DFT results

r²SCAN predicts that a neutral B monovacancy (V_B) (next to 4 P) in Al1 As1 B2 P2 in P2₁ (supercell size: 48 atoms) has an average nearest-neighbor outward relaxation at the defect site of -0.156 Å and a largest atomic shift in the host crystal of 1.000 Å. r²SCAN predicts that a neutral P vacancy (site 1 of 2) in In5P2Sb3 in Cm (40-atom cell) has an average nearest-neighbor outward relaxation at the defect site of -0.304 Å and a largest atomic shift in the host crystal of 1.138 Å. r²SCAN predicts that a neutral Ni monovacancy (V_Ni) in nickel manganite (NiMn₂O₄) in Imma (supercell size: 28 atoms) has an average nearest-neighbor outward relaxation at the defect site of 0.113 Å and a largest atomic shift in the host crystal of 0.135 Å. r²SCAN gives a neutral Cu monovacancy (V_Cu) (next to 6 Al and 3 Y) in Al1 Cu1 Y1 in P-62m (supercell size: 27 atoms) an average nearest-neighbor outward relaxation at the defect site of -0.008 Å and a largest atomic shift in the host crystal of 0.058 Å. r²SCAN gives a neutral Al monovacancy (V_Al) (site 2 of 2) in Al4 Cu2 Ni1 Rh1 in Amm2 (supercell size: 32 atoms) an average nearest-neighbor outward relaxation at the defect site of -0.041 Å and a largest atomic shift in the host crystal of 0.189 Å. r²SCAN gives a neutral Nb monovacancy (V_Nb) (14-fold site) in Nb3 Pd1 Ti4 in Pmmm (supercell size: 32 atoms) (remark: doubtful: the result may have an error that comes from the set-up or the analysis) an average nearest-neighbor outward relaxation at the defect site of -0.040 Å. r²SCAN predicts that a neutral Hf monovacancy (V_Hf) (site 1 of 3) in Hf5 In3 in Cmmm (supercell size: 32 atoms) has an average nearest-neighbor outward relaxation at the defect site of -0.017 Å and a largest atomic shift in the host crystal of 0.048 Å. r²SCAN predicts that neutral As on the Si site (As_Si) in As4 Si3 in P-43m (supercell size: 28 atoms) has an average nearest-neighbor outward relaxation at the defect site of 0.141 Å and a largest atomic shift in the host crystal of 0.148 Å. r²SCAN predicts that a neutral Rh vacancy in LaRhPdGa2 in P4/nmm (30-atom cell) has an average nearest-neighbor outward relaxation at the defect site of -0.190 Å and a largest atomic shift in the host crystal of 0.209 Å. r²SCAN gives a neutral Mg monovacancy (V_Mg) (site 2 of 2) in Cd1 Mg2 O3 in Cc (supercell size: 36 atoms) an average nearest-neighbor outward relaxation at the defect site of 0.326 Å and a largest atomic shift in the host crystal of 0.392 Å. r²SCAN predicts that neutral Al on the N site (Al_N) in Al3 N2 Y9 in P-3m1 (supercell size: 28 atoms) has an average nearest-neighbor outward relaxation at the defect site of 0.226 Å and a largest atomic shift in the host crystal of 0.285 Å. HSE gives a neutral F monovacancy (V_F) (site 2 of 3) in Ag1 F6 Fe1 K1 in C2 (supercell size: 27 atoms) an average nearest-neighbor outward relaxation at the defect site of 0.239 Å and a largest atomic shift in the host crystal of 0.716 Å.